Computed values

Crystal & Method & Total energy with respect to the P3121 structure [meV/atom] \\
\hline
rutile-type silica & LDA & 4.88 \\